Computed values

Calculations on melt-quenched amorphous (Zr₀.₆Ti₀.₄)O₂ with DFT (r2SCAN) (remark: a learned potential made the glass) yield a static dielectric constant of 24.8. Calculations on melt-quenched amorphous Si₀.₄₆C₀.₃N₀.₂₄:H (50 at.% H, 2.273 g/cm3) with r²SCAN+rVV10 (remark: a learned potential made the glass) yield a Young's modulus of 126 GPa, a mean bond length of 1.819 Å, a formation energy of -0.201 eV/atom and a pressure of 12 GPa. With DFT (r2SCAN), we obtain for amorphous iron-cobalt-yttrium (55 at.% Fe, 32 at.% Co and 13 at.% Y) (remark: a learned potential made the glass) a density of 7.234 g/cm³, a mean coordination of 12.3, a mean bond length of 2.681 Å and a formation energy of 0.0511 eV/atom. With DFT (r2SCAN), we obtain for amorphous Zr34Si25Cu22Hf19 (remark: a learned potential made the glass) a density of 7.927 g/cm³, a mean coordination of 11.8, a mean bond length of 2.930 Å and a formation energy of -0.405 eV/atom. Calculations on melt-quenched amorphous germanium-tellurium-sulfur (27 at.% Ge, 28 at.% Te and 45 at.% S) with r²SCAN with HSE06's shift (remark: a learned potential made the glass; this method failed a lab check: Tauc gap, between like materials) yield a calculated Tauc gap of 1.33 eV. With r²SCAN with HSE06's shift, we obtain for melt-quenched amorphous silver-arsenic-sulfur (10 at.% Ag, 17 at.% As and 73 at.% S) (remark: a learned potential made the glass; this method failed a lab check: Tauc gap, between like materials) a calculated Tauc gap of 1.57 eV. Calculations on melt-quenched amorphous silicon-antimony-tellurium-sulfur (19 at.% Si, 8 at.% Sb, 8.8 at.% Te and 64.2 at.% S) with r²SCAN+D3 (remark: a learned potential made the glass) yield a formation energy of -0.393 eV/atom. With DFT (r2SCAN), we obtain for melt-quenched amorphous antimony-tellurium-sulfur (44 at.% Sb, 17 at.% Te and 39 at.% S) (remark: a learned potential made the glass) a static dielectric constant of 33.5. With a learned potential, we obtain for melt-quenched amorphous gallium-germanium-selenium (13 at.% Ga, 19 at.% Ge and 68 at.% Se) a density of 4.224 g/cm³, a number density of 33.22 atoms/nm³ and a mean coordination of 2.723. With r²SCAN+rVV10, we obtain for melt-quenched amorphous SiB₃C₁₆ (2.995 g/cm3) (remark: a learned potential made the glass) a Young's modulus of 535 GPa, a mean coordination of 3.85, a mean bond length of 1.600 Å, a formation energy of 0.540 eV/atom and a pressure of 6.1 GPa. With r²SCAN+D3, we obtain for melt-quenched amorphous gallium-arsenic-antimony-selenium (11.5 at.% Ga, 24 at.% As, 22 at.% Sb and 42.5 at.% Se) (remark: a learned potential made the glass) a formation energy of -0.186 eV/atom. Calculations on melt-quenched amorphous germanium-arsenic-tellurium (20 at.% Ge, 41 at.% As and 39 at.% Te) with DFT (r2SCAN) (remark: a learned potential made the glass) yield a static dielectric constant of 20.8. Calculations on melt-quenched amorphous arsenic-antimony-selenium (5 at.% As, 41 at.% Sb and 54 at.% Se) with DFT (r2SCAN) (remark: a learned potential made the glass) yield a static dielectric constant of 29.5. With r²SCAN+rVV10, we obtain for melt-quenched amorphous arsenic-tellurium-selenium-sulfur (5 at.% As, 20 at.% Te, 5 at.% Se and 70 at.% S) (remark: a learned potential made the glass) a density of 3.201 g/cm³, a Young's modulus of 12.4 GPa, a mean coordination of 2.11, a mean bond length of 2.282 Å and a formation energy of 0.106 eV/atom. Calculations on melt-quenched amorphous C:H (15 at.% H, 2.559 g/cm3) with r²SCAN+rVV10 (remark: a learned potential made the glass) yield a Young's modulus of 422 GPa, a mean coordination of 3.42, a mean bond length of 1.493 Å, a formation energy of 0.430 eV/atom and a pressure of 6.9 GPa. With DFT (r2SCAN), we obtain for melt-quenched amorphous molybdenum-titanium-tungsten-boron (44 at.% Mo, 10 at.% Ti, 6 at.% W and 40 at.% B) (remark: a learned potential made the glass) a density of 8.622 g/cm³, a mean bond length of 2.577 Å and a formation energy of -0.170 eV/atom. With r²SCAN with HSE06's shift, we obtain for melt-quenched amorphous arsenic-antimony-phosphorus-tellurium (50 at.% As, 12 at.% Sb, 8 at.% P and 30 at.% Te) (remark: a learned potential made the glass) a refractive index at 1550 nm of 5.000. With hybrid DFT (HSE06), we obtain for melt-quenched amorphous Al-Y-Si-Ti-O (cation ratio Al:Y:Si:Ti = 40.5:36:13.5:10) (remark: a learned potential made the glass) a calculated gap with tail states of 4.57 eV. With DFT (r2SCAN), we obtain for amorphous iron-cobalt-tantalum-boron (55 at.% Fe, 24 at.% Co, 5 at.% Ta and 16 at.% B) (remark: a learned potential made the glass) a density of 8.459 g/cm³, a mean coordination of 12.3, a mean bond length of 2.500 Å and a formation energy of 0.0254 eV/atom. Calculations on amorphous Zn60Ga40 oxide with r²SCAN+rVV10 (remark: a learned potential made the glass) yield a density of 5.311 g/cm³, a Young's modulus of 94.6 GPa, a mean coordination of the cations of 4.29, a mean bond length of 1.941 Å and a formation energy of -1.75 eV/atom. Calculations on amorphous Sb32Ga20Ge10Te38 with r²SCAN+rVV10 (remark: a learned potential made the glass) yield a density of 5.699 g/cm³, a Young's modulus of 33.4 GPa, a mean coordination of 3.18, a mean bond length of 2.738 Å and a formation energy of -0.0652 eV/atom. Calculations on melt-quenched amorphous Hf-Al-Zr-O (cation ratio Hf:Al:Zr = 66:29:5) with r²SCAN with HSE06's shift (remark: a learned potential made the glass) yield a calculated Tauc gap of 5.62 eV and a refractive index at 633 nm of 2.011. Calculations on melt-quenched amorphous SiC₁₉ (2.289 g/cm3) with r²SCAN+rVV10 (remark: a learned potential made the glass) yield a Young's modulus of 247 GPa, a mean coordination of 3.11, a mean bond length of 1.484 Å, a formation energy of 0.589 eV/atom and a pressure of 3.0 GPa. Calculations on melt-quenched amorphous Zr₂₅.₁La₁₁.₈O₅₃.₇N₉.₅ with r²SCAN+rVV10 (remark: a learned potential made the glass) yield a density of 5.696 g/cm³, a Young's modulus of 112 GPa, a mean coordination of the cations of 6.30, a mean bond length of 2.263 Å and a formation energy of -3.37 eV/atom. With r²SCAN with HSE06's shift, we obtain for melt-quenched amorphous Ti-Pb-Nb-O (cation ratio Ti:Pb:Nb = 71:20:9) (remark: a learned potential made the glass) a calculated Tauc gap of 3.77 eV and a refractive index at 633 nm of 2.401. With DFT (r2SCAN), we obtain for melt-quenched amorphous Si₁₈.₂La₁₂.₇Zr₅.₄O₅₈.₆N₅.₁ (remark: a learned potential made the glass) a static dielectric constant of 14.4. Calculations on melt-quenched amorphous germanium-tellurium-sulfur (50 at.% Ge, 23 at.% Te and 27 at.% S) with r²SCAN with HSE06's shift (remark: a learned potential made the glass; this method failed a lab check: Tauc gap, between like materials) yield a calculated Tauc gap of 0.593 eV. Calculations on melt-quenched amorphous Zr₂₃.₆La₁₄.₄O₄₈.₃N₁₃.₆ with r²SCAN+rVV10 (remark: a learned potential made the glass) yield a density of 5.702 g/cm³, a Young's modulus of 104 GPa, a mean coordination of the cations of 6.15, a mean bond length of 2.285 Å and a formation energy of -3.21 eV/atom. With r²SCAN+rVV10, we obtain for melt-quenched amorphous Si₂₇Zr₉O₄₈N₁₆ (remark: a learned potential made the glass) a density of 3.180 g/cm³, a Young's modulus of 101 GPa, a mean coordination of the cations of 4.38, a mean bond length of 1.797 Å and a formation energy of -2.56 eV/atom. Calculations on amorphous Sb19Ge14Se47Te20 with r²SCAN with HSE06's shift (remark: a learned potential made the glass; this method failed a lab check: Tauc gap, between like materials) yield a calculated Tauc gap of 1.18 eV. With r²SCAN with HSE06's shift, we obtain for melt-quenched amorphous Si-B-Na-O (cation ratio Si:B:Na = 38:37:25) (remark: a learned potential made the glass) a calculated Tauc gap of 6.68 eV and a refractive index at 633 nm of 1.481. With r²SCAN with HSE06's shift, we obtain for melt-quenched amorphous germanium-arsenic-selenium (16 at.% Ge, 5 at.% As and 79 at.% Se) (remark: a learned potential made the glass) a refractive index at 1550 nm of 2.556.